Simulation summary

GGA-PBEsol gives an atomically thin sheet of Hf2 S3 Se5 Sn2 an enthalpy of formation of -0.89 eV/atom.